Simulation summary

r2SCAN gives Au2InAl [R-3m] a plasma frequency of 7.53 eV, an rms Fermi velocity ⟨v_F²⟩^(1/2) of 11.2 ×10⁵ m/s, a ρλ of 10.3 ×10⁻¹⁶ Ω m², a minimum plasma frequency of 7.22 eV, a maximum plasma frequency of 8.10 eV and a product of bulk resistivity and mean free path (ρ0λ) along the optimal axis of 8.97 ×10⁻¹⁶ Ω m². r2SCAN gives Mg2Hf4CN [P-3m1] a plasma frequency of 3.85 eV, an rms Fermi velocity ⟨v_F²⟩^(1/2) of 4.79 ×10⁵ m/s, a ρλ of 16.8 ×10⁻¹⁶ Ω m², a minimum plasma frequency of 2.02 eV, a maximum plasma frequency of 4.49 eV and a product of bulk resistivity and mean free path (ρ0λ) along the optimal axis of 12.6 ×10⁻¹⁶ Ω m². r2SCAN predicts that Ir6Zn5Sn [Immm] has a plasma frequency of 6.19 eV, an rms Fermi velocity ⟨v_F²⟩^(1/2) of 8.46 ×10⁵ m/s, a ρλ of 11.3 ×10⁻¹⁶ Ω m², a minimum plasma frequency of 6.03 eV, a maximum plasma frequency of 6.45 eV and a product of bulk resistivity and mean free path (ρ0λ) along the optimal axis of 10.4 ×10⁻¹⁶ Ω m². r2SCAN gives Cu5Au2Ge [I4/mmm] a plasma frequency of 7.25 eV, an rms Fermi velocity ⟨v_F²⟩^(1/2) of 9.87 ×10⁵ m/s, a ρλ of 9.40 ×10⁻¹⁶ Ω m², a minimum plasma frequency of 6.90 eV, a maximum plasma frequency of 7.41 eV and a product of bulk resistivity and mean free path (ρ0λ) along the optimal axis of 8.89 ×10⁻¹⁶ Ω m². r2SCAN predicts that CoIr5 [Cmmm] has a plasma frequency of 4.60 eV, an rms Fermi velocity ⟨v_F²⟩^(1/2) of 3.76 ×10⁵ m/s, a ρλ of 9.50 ×10⁻¹⁶ Ω m², a minimum plasma frequency of 4.37 eV, a maximum plasma frequency of 4.84 eV and a product of bulk resistivity and mean free path (ρ0λ) along the optimal axis of 8.82 ×10⁻¹⁶ Ω m². r2SCAN gives Ta2VRu [P4/mmm] a plasma frequency of 4.92 eV, an rms Fermi velocity ⟨v_F²⟩^(1/2) of 5.51 ×10⁵ m/s, a ρλ of 11.9 ×10⁻¹⁶ Ω m², a minimum plasma frequency of 4.89 eV, a maximum plasma frequency of 4.98 eV and a product of bulk resistivity and mean free path (ρ0λ) along the optimal axis of 11.9 ×10⁻¹⁶ Ω m². r2SCAN predicts that HfTi3N2 [Amm2] has a plasma frequency of 3.76 eV, an rms Fermi velocity ⟨v_F²⟩^(1/2) of 3.96 ×10⁵ m/s, a ρλ of 14.1 ×10⁻¹⁶ Ω m², a minimum plasma frequency of 2.83 eV, a maximum plasma frequency of 5.05 eV and a product of bulk resistivity and mean free path (ρ0λ) along the optimal axis of 7.74 ×10⁻¹⁶ Ω m². r2SCAN predicts that WRu3 [Pmm2] has a plasma frequency of 6.44 eV, an rms Fermi velocity ⟨v_F²⟩^(1/2) of 5.12 ×10⁵ m/s, a ρλ of 6.64 ×10⁻¹⁶ Ω m², a minimum plasma frequency of 5.97 eV, a maximum plasma frequency of 7.22 eV and a product of bulk resistivity and mean free path (ρ0λ) along the optimal axis of 5.31 ×10⁻¹⁶ Ω m². r2SCAN predicts that Sr4SnSi3 [Pmm2] has a plasma frequency of 2.24 eV, an rms Fermi velocity ⟨v_F²⟩^(1/2) of 4.18 ×10⁵ m/s, a ρλ of 44.7 ×10⁻¹⁶ Ω m², a minimum plasma frequency of 1.05 eV, a maximum plasma frequency of 2.99 eV and a product of bulk resistivity and mean free path (ρ0λ) along the optimal axis of 25.9 ×10⁻¹⁶ Ω m². r2SCAN+rVV10 predicts that CsK2Pt3P2 [R-3m] has a plasma frequency of 2.55 eV, an rms Fermi velocity ⟨v_F²⟩^(1/2) of 3.06 ×10⁵ m/s, a ρλ of 26.1 ×10⁻¹⁶ Ω m², a minimum plasma frequency of 1.50 eV, a maximum plasma frequency of 2.94 eV and a product of bulk resistivity and mean free path (ρ0λ) along the optimal axis of 21.1 ×10⁻¹⁶ Ω m². r2SCAN gives Ba2Bi2O5 [P4/mmm] a plasma frequency of 1.39 eV, an rms Fermi velocity ⟨v_F²⟩^(1/2) of 5.16 ×10⁵ m/s, a ρλ of 133 ×10⁻¹⁶ Ω m², a minimum plasma frequency of 1.24 eV, a maximum plasma frequency of 1.46 eV and a product of bulk resistivity and mean free path (ρ0λ) along the optimal axis of 119 ×10⁻¹⁶ Ω m². r2SCAN predicts that Ti4Ni4Ge7 [I4/mmm] has a plasma frequency of 2.04 eV, an rms Fermi velocity ⟨v_F²⟩^(1/2) of 1.96 ×10⁵ m/s, a ρλ of 26.2 ×10⁻¹⁶ Ω m², a minimum plasma frequency of 1.74 eV, a maximum plasma frequency of 2.55 eV and a product of bulk resistivity and mean free path (ρ0λ) along the optimal axis of 19.6 ×10⁻¹⁶ Ω m². r2SCAN predicts that Zr3Co8Ga [P3m1] has a plasma frequency of 1.29 eV, an rms Fermi velocity ⟨v_F²⟩^(1/2) of 1.07 ×10⁵ m/s, a ρλ of 34.4 ×10⁻¹⁶ Ω m², a minimum plasma frequency of 0.75 eV, a maximum plasma frequency of 1.49 eV and a product of bulk resistivity and mean free path (ρ0λ) along the optimal axis of 26.4 ×10⁻¹⁶ Ω m². r2SCAN predicts that Zr3Al [Pm-3m] has a plasma frequency of 3.69 eV, an rms Fermi velocity ⟨v_F²⟩^(1/2) of 4.05 ×10⁵ m/s and a ρλ of 14.9 ×10⁻¹⁶ Ω m². r2SCAN predicts that Mo2SbS2 [P2_1/m] has a plasma frequency of 2.67 eV, an rms Fermi velocity ⟨v_F²⟩^(1/2) of 3.73 ×10⁵ m/s, a ρλ of 28.1 ×10⁻¹⁶ Ω m², a minimum plasma frequency of 1.28 eV, a maximum plasma frequency of 4.02 eV and a product of bulk resistivity and mean free path (ρ0λ) along the optimal axis of 13.4 ×10⁻¹⁶ Ω m². r2SCAN gives Pd8Zn2Al [C2/m] a plasma frequency of 4.40 eV, an rms Fermi velocity ⟨v_F²⟩^(1/2) of 6.10 ×10⁵ m/s, a ρλ of 16.9 ×10⁻¹⁶ Ω m², a minimum plasma frequency of 3.53 eV, a maximum plasma frequency of 5.05 eV and a product of bulk resistivity and mean free path (ρ0λ) along the optimal axis of 13.6 ×10⁻¹⁶ Ω m². r2SCAN+rVV10 gives Rb4CrNp3S8 [R-3m] a plasma frequency of 0.25 eV, an rms Fermi velocity ⟨v_F²⟩^(1/2) of 0.90 ×10⁵ m/s, a ρλ of 807 ×10⁻¹⁶ Ω m², a minimum plasma frequency of 0.12 eV, a maximum plasma frequency of 0.29 eV and a product of bulk resistivity and mean free path (ρ0λ) along the optimal axis of 618 ×10⁻¹⁶ Ω m². r2SCAN+rVV10 gives Rb2Mo3As3 [P-6m2] a plasma frequency of 1.57 eV, an rms Fermi velocity ⟨v_F²⟩^(1/2) of 2.76 ×10⁵ m/s, a ρλ of 63.9 ×10⁻¹⁶ Ω m², a minimum plasma frequency of 0.66 eV, a maximum plasma frequency of 2.56 eV and a product of bulk resistivity and mean free path (ρ0λ) along the optimal axis of 27.2 ×10⁻¹⁶ Ω m². r2SCAN predicts that CaAu3Ge [I4mm] has a plasma frequency of 5.63 eV, an rms Fermi velocity ⟨v_F²⟩^(1/2) of 8.48 ×10⁵ m/s, a ρλ of 13.6 ×10⁻¹⁶ Ω m², a minimum plasma frequency of 5.51 eV, a maximum plasma frequency of 5.69 eV and a product of bulk resistivity and mean free path (ρ0λ) along the optimal axis of 12.9 ×10⁻¹⁶ Ω m². r2SCAN gives ScFe2In [Pmma] a plasma frequency of 2.45 eV, an rms Fermi velocity ⟨v_F²⟩^(1/2) of 2.56 ×10⁵ m/s, a ρλ of 22.9 ×10⁻¹⁶ Ω m², a minimum plasma frequency of 1.51 eV, a maximum plasma frequency of 2.84 eV and a product of bulk resistivity and mean free path (ρ0λ) along the optimal axis of 17.2 ×10⁻¹⁶ Ω m². r2SCAN gives Ta2Nb2In [C2/m] a plasma frequency of 3.39 eV, an rms Fermi velocity ⟨v_F²⟩^(1/2) of 3.06 ×10⁵ m/s, a ρλ of 14.0 ×10⁻¹⁶ Ω m², a minimum plasma frequency of 3.27 eV, a maximum plasma frequency of 3.56 eV and a product of bulk resistivity and mean free path (ρ0λ) along the optimal axis of 12.8 ×10⁻¹⁶ Ω m². r2SCAN predicts that Cu5In [P-62m] has a plasma frequency of 8.17 eV, an rms Fermi velocity ⟨v_F²⟩^(1/2) of 11.0 ×10⁵ m/s, a ρλ of 8.45 ×10⁻¹⁶ Ω m², a minimum plasma frequency of 7.76 eV, a maximum plasma frequency of 8.93 eV and a product of bulk resistivity and mean free path (ρ0λ) along the optimal axis of 7.21 ×10⁻¹⁶ Ω m². r2SCAN predicts that Sr2YPd4Sb3 [P-4m2] has a plasma frequency of 3.05 eV, an rms Fermi velocity ⟨v_F²⟩^(1/2) of 3.78 ×10⁵ m/s, a ρλ of 21.4 ×10⁻¹⁶ Ω m², a minimum plasma frequency of 2.50 eV, a maximum plasma frequency of 3.29 eV and a product of bulk resistivity and mean free path (ρ0λ) along the optimal axis of 18.5 ×10⁻¹⁶ Ω m². r2SCAN predicts that Y2CrFe [R3m] has a plasma frequency of 2.03 eV, an rms Fermi velocity ⟨v_F²⟩^(1/2) of 2.11 ×10⁵ m/s, a ρλ of 28.0 ×10⁻¹⁶ Ω m², a minimum plasma frequency of 0.42 eV, a maximum plasma frequency of 2.47 eV and a product of bulk resistivity and mean free path (ρ0λ) along the optimal axis of 19.1 ×10⁻¹⁶ Ω m². r2SCAN predicts that BaAu11Si [C2/m] has a plasma frequency of 4.13 eV, an rms Fermi velocity ⟨v_F²⟩^(1/2) of 7.14 ×10⁵ m/s, a ρλ of 21.6 ×10⁻¹⁶ Ω m², a minimum plasma frequency of 3.85 eV, a maximum plasma frequency of 4.35 eV and a product of bulk resistivity and mean free path (ρ0λ) along the optimal axis of 19.7 ×10⁻¹⁶ Ω m². r2SCAN gives Ca2SnSbO6 [P21/m] a plasma frequency of 2.32 eV, an rms Fermi velocity ⟨v_F²⟩^(1/2) of 5.30 ×10⁵ m/s, a ρλ of 51.6 ×10⁻¹⁶ Ω m², a minimum plasma frequency of 1.28 eV, a maximum plasma frequency of 3.39 eV and a product of bulk resistivity and mean free path (ρ0λ) along the optimal axis of 26.0 ×10⁻¹⁶ Ω m². r2SCAN gives Sc2PdAl3 [P6_3/mmc] a plasma frequency of 2.83 eV, an rms Fermi velocity ⟨v_F²⟩^(1/2) of 2.97 ×10⁵ m/s, a ρλ of 19.9 ×10⁻¹⁶ Ω m², a minimum plasma frequency of 2.50 eV, a maximum plasma frequency of 3.39 eV and a product of bulk resistivity and mean free path (ρ0λ) along the optimal axis of 13.4 ×10⁻¹⁶ Ω m². r2SCAN gives Sc3Ni8Pt [R3m] a plasma frequency of 2.36 eV, an rms Fermi velocity ⟨v_F²⟩^(1/2) of 2.06 ×10⁵ m/s, a ρλ of 21.1 ×10⁻¹⁶ Ω m², a minimum plasma frequency of 1.93 eV, a maximum plasma frequency of 2.55 eV and a product of bulk resistivity and mean free path (ρ0λ) along the optimal axis of 18.2 ×10⁻¹⁶ Ω m². r2SCAN gives TiPtGa2 [Cmcm] a plasma frequency of 3.83 eV, an rms Fermi velocity ⟨v_F²⟩^(1/2) of 4.74 ×10⁵ m/s, a ρλ of 17.5 ×10⁻¹⁶ Ω m², a minimum plasma frequency of 3.09 eV, a maximum plasma frequency of 4.32 eV and a product of bulk resistivity and mean free path (ρ0λ) along the optimal axis of 14.7 ×10⁻¹⁶ Ω m². r2SCAN+rVV10 gives Cs2RbTl2Br7 [I4/mmm] a plasma frequency of 2.25 eV, an rms Fermi velocity ⟨v_F²⟩^(1/2) of 6.50 ×10⁵ m/s, a ρλ of 64.9 ×10⁻¹⁶ Ω m², a minimum plasma frequency of 0.06 eV, a maximum plasma frequency of 2.76 eV and a product of bulk resistivity and mean free path (ρ0λ) along the optimal axis of 43.3 ×10⁻¹⁶ Ω m². r2SCAN+rVV10 predicts that hexagonal W2N3 has a plasma frequency of 3.83 eV, an rms Fermi velocity ⟨v_F²⟩^(1/2) of 4.09 ×10⁵ m/s, a ρλ of 14.3 ×10⁻¹⁶ Ω m², a minimum plasma frequency of 2.20 eV, a maximum plasma frequency of 4.42 eV and a product of bulk resistivity and mean free path (ρ0λ) along the optimal axis of 10.8 ×10⁻¹⁶ Ω m². r2SCAN gives Sc8P4Se3 [C2/m] a plasma frequency of 2.79 eV, an rms Fermi velocity ⟨v_F²⟩^(1/2) of 3.52 ×10⁵ m/s, a ρλ of 25.3 ×10⁻¹⁶ Ω m², a minimum plasma frequency of 2.55 eV, a maximum plasma frequency of 2.98 eV and a product of bulk resistivity and mean free path (ρ0λ) along the optimal axis of 22.5 ×10⁻¹⁶ Ω m².